DFT results

Q: What does PET-MAD-S 1.6 (machine-learned potential) give for Cu4 Si2 Ti3 (P6̄2m) (remark: without LO-TO splitting)?
A: The highest optical phonon frequency at Γ is 385 cm^-1.

Q: What does HSE give for the (100) surface of TaNb2CrN2 (P4/nmm) (7.6 Å film) (remark: doubtful: this k-mesh is coarse for a metal)?
A: The E_vac − E_F is 3.69 eV.